DFT results

According to HSE06 hybrid DFT, an In3P2Sb(0 1 0) slab [Imm2] (19.3 Å thick film) has a computed direct gap E_g,dir of 0.989 eV.

According to PBEsol+D3(BJ), a sheet of orthorhombic Sb2Se3 [Pnma] (2 layers) has an electron affinity (EA) of 4.37 eV. As measured, Sb2Se3 (Pnma) has an electron affinity of 4.15 eV.

At the DFT (PBEsol) level, neutral Cd_Te in ordered CdTe0.5Se0.5 [C222] (biaxial ε_∥ = -3.6% in (110) ({100} in cubic indices), 32 atoms/cell, μ_i from the pure elements) shows a ΔE_f of 2.38 eV.

At the PW91 level, neutral Si_Ge (site 3 of 4) in Ge4SnSiN8 [P1] (28-atom cell, chemical potentials of the pure elements) (remark: doubtful: it includes the strain energy of another functional's geometry) shows a ΔE_f of -2.31 eV.

According to DFT (PBEsol), a free-standing 2D crystal of HgSbSe2S has an electron band mass of 0.20 m_0.

At the DFT (PBEsol) level, NiCuAl2 [P4/mmm] shows a V/N of 12.3 A^3/atom.

At the DFT (PBE) level, the (100) surface of Fe2Ni [C2/m] (6.1 Å film) shows a density of states within about 0.2 eV of the Fermi energy of 0.829 states/eV per atom, a spin polarization P close to the Fermi level of -60.36 % and a largest on-site spin moment of 2.930 Bohr magnetons.

At the DFT (PBEsol) level, In3P2As [Imm2] shows a V/N of 26.3 A^3/atom.

According to rigid-ion Morse (force field), SnSi3O8 [C2] has a V/N of 14.8 A^3/atom.

According to PBE0@PBE, an Al2GeSiO7(0 1 0) slab [Cm] (7.8 Å thick film) has a valence band maximum below the vacuum level of 9.10 eV.

According to DFT-LDA, neutral V_H (site 3 of 4) in CaMgH4 [P21/m] (24 atoms per supercell) (remark: doubtful: a missing or small moment may come from starting with too little spin, or none) has a net spin magnetisation per cell of 0.000 Bohr magnetons and a largest on-site spin moment of 0.000 Bohr magnetons.

At the DFT-LDA level, a RbC8(10-10) slab [P6/mmm] (8.5 Å thick film) shows an average nearest-neighbour interatomic distance of 1.580 Å, a film thickness measured between the outermost atomic centers of 9.130 Å and a shortest interatomic distance of 1.414 Å.